Task: estimate the r2SCAN+rVV10 result for a free-standing (100) film of 6 cation layers cut from antipolar orthorhombic (Pbca) HfO2 (indexed on a 10.0 × 5.2 × 5.0 Å cell, with 4 H2O taken up on each face per 26 Å² cell) (remark: not checked against measurements).
Answer: spacing between cation layers 1 and 2 (counted from the surface, mean of both faces) 2.295 Å, spacing between cation layers 2 and 3 (counted from the surface, mean of both faces) 2.687 Å and spacing between cation layers 3 and 4 (counted from the surface, mean of both faces) 2.302 Å

Q: What does r2SCAN+rVV10 give for a polar o-phase (Pca21) Hf$_{0.5}$Zr$_{0.5}$O$_{2}$ (001) film with 6 layers of metal ions and vacuum on both sides (polar c axis, alternating Hf and Zr planes, 1×2 supercell, 1 F⁻ adsorbed on the positive surface and 1 O replaced by F on the negative surface per 53 Å² cell) (remark: not checked against measurements)?
A: The spacing between cation layers 1 and 2 (counted from the polarization's positive face) is 2.473 Å, the spacing between cation layers 2 and 3 (counted from the polarization's positive face) is 2.567 Å, the spacing between cation layers 3 and 4 (counted from the polarization's positive face) is 2.538 Å, the spacing between cation layers 4 and 5 (counted from the polarization's positive face) is 2.574 Å and the spacing between cation layers 5 and 6 (counted from the polarization's positive face) is 2.551 Å.

Task: estimate the r2SCAN+rVV10 result for a free-standing ZrO$_{2}$ slab (parent phase: monoclinic P21/c, orientation: (100), cation layers: 6) (2 O replaced by NH on each surface per 28 Å² cell) (remark: not checked against measurements).
Answer: spacing between cation layers 1 and 2 (counted from the surface, mean of both faces) 2.133 Å, spacing between cation layers 2 and 3 (counted from the surface, mean of both faces) 2.792 Å and spacing between cation layers 3 and 4 (counted from the surface, mean of both faces) 2.256 Å